clean Cu(100), ordered monolayer of the sulfonic acid C4H10O3S (R-SO3H → RSO3* + ½ H2, R = butyl), 4.51 molecules per nm², 2 per cell; rev-vdW-DF2 (remark: this kind of calculation missed its lab check; such changes were mostly too negative); change in work function on coating -1.21 eV
tetragonal W2N of β-Mo2N type, bare (001) surface, ordered monolayer of the amine C4H11N (R-NH2 → RNH2*, R = butyl), 3.64 molecules per nm², 2 per cell; r2SCAN+rVV10 on rev-vdW-DF2 geometries (remark: this kind of calculation missed its lab check; such changes were mostly too negative); change in work function on coating -2.02 eV
bare NiAl(110), ordered monolayer of the thiol C18H38S (R-SH → RS* + ½ H2, R = octadecyl), 3.46 molecules per nm², 2 per cell; BEEF-vdW on rev-vdW-DF2 geometries (remark: this kind of calculation missed its lab check; such changes were mostly too negative); change in work function on coating -1.22 eV
clean Al(111), ordered monolayer of the thiol C4H10S (R-SH → RS* + ½ H2, R = butyl), 4.84 molecules per nm², 1 per cell; optB88-vdW on rev-vdW-DF2 geometries (remark: this kind of calculation missed its lab check; such changes were mostly too negative; noisy by about 0.05 eV; a thicker slab binds a little more weakly); change in work function on coating -0.91 eV
uncovered (110) surface of SnO2 with the rutile structure, ordered monolayer of the thiol C11H24OS (R-SH → RS* + H*, R = 11-hydroxyundecyl, H* on a surface anion), 2.33 molecules per nm², 1 per cell; rev-vdW-DF2 (remark: this kind of calculation missed its lab check; sensitive to the slab's thickness; such changes were mostly too negative); change in work function on coating (the step in the vacuum level, with no band bending) -0.28 eV
bare Ta(110), ordered monolayer of the alkyne C20H38 (R-C≡CH → RCC* + ½ H2, R = octadecyl), 5.21 molecules per nm², 2 per cell; optB88-vdW on rev-vdW-DF2 geometries (remark: this kind of calculation missed its lab check; such changes were mostly too negative; noisy by about 0.05 eV); change in work function on coating -0.89 eV
clean Ni(111), ordered monolayer of the phosphonic acid C11H26NO3P (R-PO(OH)2 → RPO3H* + ½ H2, R = 11-aminoundecyl), 3.85 molecules per nm², 1 per cell; r2SCAN+rVV10 on rev-vdW-DF2 geometries (remark: this kind of calculation missed its lab check; such changes were mostly too negative); change in work function on coating -1.70 eV
clean Au(111), ordered monolayer of the carboxylic acid C3H6O2 (R-COOH → RCOO* + ½ H2, R = ethyl), 5.49 molecules per nm², 2 per cell; BEEF-vdW on rev-vdW-DF2 geometries (remark: this kind of calculation missed its lab check; such changes were mostly too negative; without the herringbone reconstruction); change in work function on coating -0.63 eV
bare Ru(0001), ordered monolayer of the carboxylic acid C8H8O2 (R-COOH → RCOO* + ½ H2, R = benzyl), 3.97 molecules per nm², 2 per cell; r2SCAN+rVV10 on rev-vdW-DF2 geometries (remark: this kind of calculation missed its lab check; such changes were mostly too negative); change in work function on coating -1.33 eV
bare β-Ga2O3(010), ordered monolayer of the phosphonic acid C10H6F17O3P (R-PO(OH)2 → RPO3H* + H*, R = 1H,1H,2H,2H-perfluorodecyl, H* on a surface anion), 2.91 molecules per nm², 2 per cell; rev-vdW-DF2 (remark: this kind of calculation missed its lab check; such changes were mostly too negative; protons moved, so the layer isn't quite the equation's product; includes a rearrangement of the surface); change in work function on coating (the step in the vacuum level, with no band bending) 0.63 eV
uncovered (110) surface of GeO2 with the rutile structure, ordered monolayer of the carboxylic acid C13H26O2 (R-COOH → RCOO* + H*, R = dodecyl, H* on a surface anion), 2.8 molecules per nm², 1 per cell; r2SCAN+rVV10 on rev-vdW-DF2 geometries (remark: this kind of calculation missed its lab check; sensitive to the slab's thickness; such changes were mostly too negative); change in work function on coating (the step in the vacuum level, with no band bending) -2.68 eV
bare ZnO(10-10) in the wurtzite structure, ordered monolayer of the thiol C11H22S (R-SH → RS* + H*, R = undec-10-enyl, H* on a surface anion), 2.98 molecules per nm², 1 per cell; BEEF-vdW on rev-vdW-DF2 geometries (remark: this kind of calculation missed its lab check; such changes were mostly too negative); change in work function on coating (the step in the vacuum level, with no band bending) -0.95 eV